Computed values

Task: estimate the LDA result for ZrV2O7 (space group Pa-3) (remark: doubtful: it includes the strain energy of another functional's geometry).
Answer: enthalpy of formation -2.95 eV/atom

Q: What does r²SCAN give for the WRuO4 (100) surface (space group Cmmm) (6.8 Å thin film)?
A: The electronic density of states near the Fermi level (within about 0.2 eV) is 0.749 states/eV per atom.

Task: estimate the PET-OMat-S (machine-learned potential) result for Sc2Pt10SiGe (space group I4/mmm).
Answer: B0 194 GPa

Q: What does r2SCAN+rVV10 give for a substitutional In impurity at the Au site (In_{Au}) in MgYAu2 (space group Fm-3m) (1 out of 16)?
A: The electronic density of states near the Fermi level (within about 0.4 eV) is 0.478 states/eV per atom.

Q: What does TM give for the CuAl6 (101) surface (space group I4/mmm) (8.4 Å thin film)?
A: The WF is 3.90 eV.

Q: What does r²SCAN give for Pb substituting for Ti in rhombohedral BaTiO3 (space group R3m) (1 in 7)?
A: The substitutional energy is 7.72 eV.

Task: estimate the r²SCAN result for a neutral Al vacancy (next to 2 Al, 2 Cu, 4 Pt and 2 Ti) in TiPt2CuAl2 (space group P2/m) (36-atom cell).
Answer: electronic density of states near the Fermi level (within about 0.4 eV) 0.491 states/eV per atom

Task: estimate the GGA-PBEsol result for a neutral N antisite on the Ge site (N_{Ge}) in Zr3GeN2 (space group P6_3/mmc) (36-atom supercell, elemental reference states).
Answer: formation enthalpy 1.53 eV